DFT results

reaction Hf(CH3O)(MeCp)2(CH3)* → Hf(cyclo[C(CH2)CHCHCHCH])(CH3O)(MeCp)(CH3)* + H* on Hf/N-terminated HfN(100) by rev-vdW-DF2 (remark: this method puts whole depositions too far uphill; an adsorbate's ring lies on the surface, and has nearly left its metal) -> ΔE of reaction with adsorbates at infinite separation -1.12 eV
GaAlAs2 (P-4m2) with Cd on 12.5% of the Al sites (1.4×10²¹ cm⁻³), ordered alloy, periodic array of neutral dopants, at the undoped r2SCAN lattice, no spin-orbit coupling by DFT-r2SCAN (remark: the same calculation in HSE06 missed its lab check) -> computed doping-induced band gap change between the host-like band edges -0.121 eV
SiH₂I₂* → SiHI₂* + H* step on a CoSi(100) slab with Co/Si termination and 0.6 iPr-dad per nm² already adsorbed, 1.56 nm² cell, iPr-dad: 1,4-diisopropyl-1,4-diazabutadiene by r2SCAN+rVV10//rev-vdW-DF2 (remark: the same calculation in rev-vdW-DF2 missed its lab check on clean surfaces' barriers; an adsorbed state may be short-lived; the slab's lower magnetic state isn't used) -> reverse activation energy relative to the separately adsorbed products 0.56 eV
tantalum disilicide (space group P6₂22), Nb diffusion by exchange with a vacancy, on Ta's site, paired with a vacancy of Ta by RPBE on r2SCAN geometries (remark: not checked against measurements) -> solute–vacancy binding energy (positive = attractive) -0.01 eV
the gas-phase ligand exchange PtH2(MeCp)(CH3) + SiH4 → PtH3(MeCp) + SiH3CH3 by PBE0-D3(BJ)//ωB97X-D3(BJ) (remark: not checked against measurements; a far lower saddle may exist) -> 298 K activation enthalpy for the singlet channel measured from the separated-reactant asymptote 173.9 kJ mol⁻¹
interfacial W replacing Al in the CSL-matched NiAl(110)/AlN(0001̄) interface with N-terminated wurtzite AlN, one solute atom per 0.93 nm², matched at 8:11 surface cells, rotated by 12.4°, AlN strained by 3.7% and -2.7% by DFT-r2SCAN (remark: this method missed its lab check; an idealized interface, with no sites tried inside the AlN; the conductor would break within itself first) -> free-surface minus interface segregation energy per solute atom (Rice-Wang, negative = embrittling), with the solute on the NiAl fracture surface 0.00 eV, change in Griffith work of interfacial separation due to the solute, per unit area, solute on the NiAl free surface after cleavage 0.00 J/m²
gallium phosphide, Rh on the Ga site, net spin 1 μB at charge +1 and 0 μB at charge 0 by DFT-HSE06 (remark: the spin is unsure; a lower electronic state was found; such energies were too low in their lab check) -> classical (Franck-Condon) emission energy for radiative electron capture at charge +1 1.49 eV, E_opt (vertical), electron photoionization to the conduction band from charge 0 2.04 eV, photon energy of vertical emission on hole capture at charge 0, if radiative 0.22 eV, vertical photoionization energy for hole emission from charge state +1 0.77 eV
beta-gallium oxide (space group C2/m), Ca on the Ga site complexed with N on the O site, charge +3, spin 1/2, on the O site with 3 Ga at a mean 1.91 Å and the Ga site with 6 O at a mean 2.00 Å, about C1 symmetry, nucleus: O with 1 N at 1.36 Å and 2 Ga at 2.02 to 2.15 Å, 1.36 Å from the atom with the most spin by DD-PBE0 on HSE06 geometries (remark: the sign means little, as η is near 1) -> ¹⁷O CQ -12.2 MHz
monoclinic ZrO2 (space group P21/c), F on O's site next to Hf on Zr's site, charge 0, spin 1/2, on the O site with 3 Zr at a mean 2.09 Å, about C1 symmetry, nucleus: Zr with 7 O at 2.09 to 2.28 Å, 3.37 Å from the atom with the most spin by DFT-HSE06 -> Voronoi spin population of the atom 0.115 electrons, spin-up minus spin-down s occupation in the atom's PAW sphere 0.008 electrons, d-orbital spin population in the atom's PAW sphere 0.081 electrons
AlSb (space group F-43m), Cl on Sb's site, neutral, Cl relaxed off the site, like an interstitial beside a vacancy by DFT-PBEsol (remark: rough, as a distortion around the defect is nearly unstable) -> k_stretch(Cl–Al) for the 2 nearest Al neighbouring Cl or its starting site 1.2 eV/Å², radial force constant for the 3rd to 4th shortest Cl–Al contacts (counting Al atoms neighbouring Cl or its unrelaxed site) 0.3 eV/Å²
gallium nitride, Sc on the Ga site complexed with a N self-interstitial, charge +1, spin 1, about Cs symmetry, nucleus: Ga with 4 N at 1.90 to 1.98 Å, 2.71 Å from the atom with the most spin, mean of 2 alike by DD-PBE0 on HSE06 geometries -> ⁶⁹Ga quadrupolar coupling constant CQ 46.3 MHz, Voronoi spin population of the atom 0.037 electrons
amorphous In-Ga-O with In:Ga = 1:1, In atom (bonded to 6 O; 3.40 Å from the defect) at interstitial H (charge -1; as H on metal; nearest metals Ga at 1.8 Å, In at 2.1 Å, In at 2.3 Å, In at 3.0 Å and Ga at 3.3 Å) by HSE06 on r2SCAN geometries (remark: such values missed their lab check, which had only other elements; a learned potential made the glass; usually not the lowest form at this charge) -> quadrupole coupling constant C_Q of ¹¹⁵In 303 MHz